r2SCAN+rVV10 run on BaPdS2 (space group Cmcm) finished: theoretical E_g^dir = 0.32 eV
r2SCAN with HSE06 band edges run on Sr7GeN6 (space group Pbcn), N vacancy, 8d: 0.04, 0.4, 0.36 (remark: further charges may be stable) finished: no. of unpaired e⁻ (charge +3) = 0.00, no. of unpaired e⁻ (charge +2) = 1, no. of unpaired e⁻ (charge +1) = 0.00
DD-RSH-CAM run on zinc-blende ZnTe, Ta atom occupying a Zn lattice site finished: full width at half maximum of the emission band at 300 K for hole capture at charge 0 = 0.28 eV
r²SCAN run on K2CdPb(001) surface (space group Cmcm), terminated by K2Pb over Cd, from the bulk band edges finished: ionisation energy = 2.8 eV